At the PBEsol level, Co-for-Ru substitution at the CSL interface of RuAl(110) and TiN(111) (N-terminated) (one solute atom per 1.64 nm², matched at 13:21 surface cells, rotated by 11.3°, TiN strained by 1.7% and -1.2%) (remark: the same calculation in r2SCAN missed its lab check; an idealized interface, with no sites tried inside the TiN) shows a change in ideal work of separation per segregant atom, Rice-Wang thermodynamic model, segregant on the RuAl fracture surface (negative if embrittling) of 0.56 eV. At the PBEsol level, Mo at the Rh(111)/TaN(0001) coincidence interface with Ta-terminated WC-type TaN (one solute atom per 1.00 nm², matched at 16:13 surface cells, rotated by 13.9°, TaN strained by 1.5% and 1.5%) (remark: the same calculation in r2SCAN missed its lab check; an idealized interface, with no sites tried inside the TaN; the conductor would break within itself first) shows a ΔW_sep per solute atom (Rice-Wang), solute on the Rh fracture surface, negative for embrittlement of -0.42 eV.